Calculated properties

amorphous InGaZnO4 generated with a cooling rate of 3 K/ps, Ga atom (bonded to 4 O at 1.79 to 1.91 Å), no defects, quench #2 / LAK on r2SCAN geometries (remark: such values missed their lab check; a learned potential made the glass; the sign means little, as η is near 1) / ⁷¹Ga quadrupole coupling C_Q (eQV_zz/h): 12.2 MHz